First-principles data

r²SCAN ΔSCF on r²SCAN+rVV10 geometries run on α-cristobalite SiO2(101) with 4.9 single silanols per nm², C atom (in C4H11HfO3; bonded to 3 H and C; one of 2 alike) of the adsorbed product of the step O-Hf(OEt)3* + H2O → O-Hf(OH)(OEt)2* + EtOH (earlier: Hf(OEt)4 monomer binds at O-H and loses OEt as EtOH), coverage 0.61 per nm² (remark: not checked against measurements; the product may have lower forms) finished: core-level C 1s binding-energy shift (relative to C bonded to 3 H and C in gaseous Hf(OEt)4) = -0.10 eV, initial-state part of the C 1s shift (relative to C bonded to 3 H and C in gaseous Hf(OEt)4) = 0.46 eV, final-state (screening) part of the C 1s shift (relative to C bonded to 3 H and C in gaseous Hf(OEt)4) = -0.56 eV